Simulation summary

## one N atom replacing one O atom in a-InGaZnO4, O site with d(O–Zn) = 1.91 Å and d(O–In) = 2.16, 2.16, 2.29 Å in the defect-free cell
HISS results
remark: a learned potential made the glass; not checked against measurements, and a related check on crystals missed; a single hole may be bound too weakly; one site in one model
transition level below conduction band (+1/0): 1.85 eV
transition level below conduction band (0/-1): 1.26 eV
transition level above valence band (+1/0): 1.58 eV
transition level above valence band (0/-1): 2.17 eV

## fluorine substituting for oxygen in amorphous gallium zinc oxide with Ga:Zn = 1:1, O site with d(O–Ga) = 1.91 Å and d(O–Zn) = 1.98, 2.00, 2.02 Å in the defect-free cell
hybrid DFT (HSE06) results
remark: a learned potential made the glass; not checked against measurements; one site in one model
transition level below conduction band (+1/-1): -0.70 eV

## an interstitial O2 molecule in amorphous In-Ga-Zn oxide (In:Ga:Zn = 1:2:1), mean over sites beside voids
HSE06 (relaxed in HSE06) results
remark: a learned potential made the glass; not checked against measurements, and a related check on crystals missed
transition level below conduction band (0/-2): 0.70 eV
transition level below conduction band (0/-1): 0.85 eV
transition level below conduction band (-1/-2): 0.55 eV

## nitrogen substituting for oxygen in amorphous indium gallium oxide with In:Ga = 3:1, O site with d(O–Ga) = 1.93 Å and d(O–In) = 2.14, 2.16, 2.27 Å in the defect-free cell
hybrid DFT (HSE06) results
remark: a learned potential made the glass; not checked against measurements, and a related check on crystals missed; the RPA puts such levels lower in energy; one site in one model
transition level below conduction band (+1/-1): 0.60 eV

## interstitial O in a non-crystalline In-Ga-Zn mixed oxide (In:Ga:Zn = 2:1:2 by moles of metal), at a site where it rests at charge 0 as a peroxide ion, with O bonded to Ga at 1.93 Å, In at 2.32 Å, In at 2.50 Å, and O bonded to Ga at 1.99 Å, Zn at 2.05 Å
hybrid DFT (HSE06) results
remark: a learned potential made the glass; not checked against measurements, and a related check on crystals missed; a single hole may be bound too weakly; one site in one model; includes a lasting rearrangement of the glass
transition level below conduction band (0/-1): 0.26 eV
transition level below conduction band (-1/-2): 1.10 eV
transition level above valence band (0/-1): 2.00 eV
transition level above valence band (-1/-2): 1.15 eV

## substitutional N at the O site in a-InGaZnO with In:Ga:Zn = 1:1:2, O site with bonds of 1.92 Å to Ga, 1.94 and 2.03 Å to Zn and 2.20 Å to In before substitution
DFT (r2SCAN) results
remark: a learned potential made the glass; not checked against measurements, and a related check on crystals missed; a single hole may be bound too weakly; one site in one model
transition level below conduction band (+1/0): 0.90 eV
transition level below conduction band (0/-1): 0.63 eV
transition level above valence band (+1/0): 0.45 eV
transition level above valence band (0/-1): 0.72 eV

## isolated Al adatom on an unsupported hBN monolayer
dielectric-dependent range-separated hybrid r²SCAN results
remark: the conduction band edge is a weakly bound state; such values missed their lab check
transition level below conduction band (+1/0): 4.07 eV
transition level below conduction band (0/-1): 0.97 eV

## H at an interstitial site in amorphous In-Ga oxide (In:Ga = 1:1 at. ratio), sample-averaged
HSE06 (relaxed in HSE06) results
remark: a learned potential made the glass; not checked against measurements; the RPA puts such levels lower in energy
transition level below conduction band (+1/-1, between each charge's most stable site, counting only the hydride at -1): -0.98 eV